Calculated properties

Compound, Space group, Theory, Remark, Formation energy [eV/atom], measured
MgCd2HgS4, P3m1, HSE06, -, -0.8, -
W2MoS5Te, P3m1, PET-OMat-S (machine-learned potential), doubtful: it includes the strain energy of another functional's geometry, -0.7, -
VSn2Pt2Te10, P-3m1, rev-vdW-DF2, -, -0.2, -
V2CAs2, R-3m, N12, doubtful: it includes the strain energy of another functional's geometry, -0.5, -
Ba2IrRuIn4, Amm2, N12, doubtful: it includes the strain energy of another functional's geometry, -0.2, -
Sr2CN2Cl2, P-3m1, PBEsol, -, -1.6, -
TaPt2Se3Te3, P3m1, rev-vdW-DF2, -, -0.4, -
ZrV2Se4Te2, P3m1, SevenNet-l3i5 (machine-learned potential), doubtful: it includes the strain energy of another functional's geometry, -0.7, -
Cu3TeF8, C222, SevenNet-0 (machine-learned potential), doubtful: it relaxed to a cell whose proportions differ from the given one's by over 8%, -1.5, -
V3Cr3Ge2, Pmm2, r2SCAN, -, -0.2, -
Fe5Si, P-3m1, PBEsol, -, -0.3, -
Sc2AlInTe6, Cm, rev-vdW-DF2, -, -0.7, -
Hf2Ga3Si, Fddd, r2SCAN, -, -0.3, -
CdTiWO6, P-31c, r2SCAN, -, -2.5, -
ZrGe3, Cmcm, r²SCAN+SOC, -, -0.4, -
Zr3S4Te2, P3m1, r2SCAN, doubtful: it includes the strain energy of another functional's geometry, -1.5, -
Ca3Ga2O6, R-3c, HSE06, -, -2.4, -
Si3NbC2N2, R3m, PBEsol, -, -0.2, -
Ti4CoSe8, C2/m, HSE06, doubtful: it includes the strain energy of another functional's geometry, -1.2, -
Mg3ZnO4, R-3m, r2SCAN, -, -2.7, -
CdC2N2S2, C2/c, PET-OMAD-S (machine-learned potential), -, 0.1, "CdC2N2S2 (phase not stated): formation enthalpy = 12.43 kcal/mol, or 0.077 eV/atom (298 K)"
V3C2, Cmcm, PBEsol, -, -0.6, -
Hf3Pt, Pm-3n, SevenNet-l3i5 (machine-learned potential), -, -0.5, -
Zn2CdHgSe4, I-42m, HSE06, -, -0.7, -
Al2CrTeO8, Cmmm, r2SCAN, -, -2.3, -
TaIrO4, Pmn21, SCAN, doubtful: it includes the strain energy of another functional's geometry, -2.0, -
In2ZnSnSe4, I-42m, HSE06, -, -0.5, -
Fe3Ir5CoNi, Pm, PET-OMat-S (machine-learned potential), -, 0.0, -
Ta6SiC2, P-6, MS-B86bl, -, -0.2, -
MgLa2O4, Cmce, vdW-DF2, -, -3.7, -
MgCdZnHgTe4, Pmm2, SCAN+rVV10, -, -0.5, -
SrLaAgZn, Cm, PET-MAD-S 1.6 (machine-learned potential), -, -0.3, -